Simulation summary

| Compound | Space group | System | Theory | Remark | Calculated largest energy gap near the Fermi level [eV] | Calculated energy gap between occupied and unoccupied states [eV] | experiment |
|---|---|---|---|---|---|---|---|
| KAlGeO4 | P31c | Si incorporated on the Al sublattice, doped with 25% silicon | PBEsol | doubtful: the moment doesn't fit the electron count, so bands are partly filled on this k-mesh | 2.211 | 0.000 | - |
| c-BP | - | neutral interstitial Li atom, supercell of 54 atoms | GFN1-xTB (tight binding) | - | 2.053 | 0.000 | undoped BP (adamantine, F-43m): band gap 2.0 eV (300 K) |